Calculated properties

1. Fe₆BSi₂ [P-62m], (0001) plane strained biaxially by -1.5%: PBEsol+DMFT theoretical band-gap energy 0.00 eV
2. Cd₃ZnS₃Se [R3m]: GGA-PBEsol formation energy -0.50 eV per atom
3. MoPd₄ [I4/m]: r²SCAN average DOS within approximately ±0.2 eV of the Fermi level 0.797 states/eV per atom
4. TaRuFeAl [F-43m]: optB88-vdW Voigt-Reuss-Hill Poisson ratio ν_VRH 0.270, polycrystalline P-wave velocity 6.041 km/s, speed of sound (shear waves, polycrystal) 3.389 km/s, Debye temperature derived from elastic moduli 467.1 K